Calculated properties

compound	case	theory	remark	shortest bond from adsorbate H to surface Zn [Å]	largest change in Si-H bond length on adsorption [Å]	largest change in Si-C bond length on adsorption [Å]
SiHMe3 adsorbed on bare wurtzite ZnO(10-10)	coverage 0.75 per nm², intact	r2SCAN+rVV10	at best metastable, as a reacted form is lower in r2SCAN+rVV10	1.79	0.038	-0.014